Simulation summary

r²SCAN gives tantalum niobium vanadium silicide (TaNbVSi6) in P2, monoclinic an avg. NN distance at the V site (10 neighbors) of 2.641 Å. r²SCAN gives VWGeSi3 in Cm, monoclinic an avg. NN distance at the V site (10 neighbors) of 2.603 Å.